crystal  system  functional  remark  result
amorphous HfO₂ sandwiched between TiN(001) electrodes with 5.2 additional O atoms/nm²  Ti atom (bonded to 5 N at 2.05 to 2.16 Å and 1 Cl at 2.43 Å; bonded to the added Cl; in the electrode's outer plane) at interstitial Cl (2.3 Å into the amorphous HfO2 from the electrode's outer plane) in a stack  r²SCAN ΔSCF  atoms' shifts narrowly missed their lab check; one small model of the interface; the stack has a lower, rebuilt form; includes a wider rearrangement of the stack  defect-induced shift in the Ti 2p binding energy of the same atom -0.19 eV
anatase TiO₂  (Hᵢ–Hᵢ) defect complex, charge +2, atom: Ti with 6 O at 1.90 to 2.20 Å, 2.6 Å from the defect  PBEsol ΔSCF on r²SCAN geometries  such values missed their lab check, which had only other elements  Ti 2p core-level shift relative to the perfect crystal 0.19 eV
orthorhombic Hf0.5Zr0.5O2 between TiN(111) electrodes with 5.6 more O per nm²  Ti atom (bonded to 3 N at 2.07 to 2.10 Å and 2 O at 2.15 to 2.37 Å; 2.1 Å from the defect's centre; in the electrode's outer plane that the polarization points away from) at an O vacancy (1.3 Å outside the electrode's outer plane that the polarization points away from) in a stack  LAK ΔSCF on r²SCAN geometries  atoms' shifts narrowly missed their lab check; one small model of the interface; the oxide has a head-to-head domain wall  defect-induced shift in the Ti 2p binding energy of the same atom -0.21 eV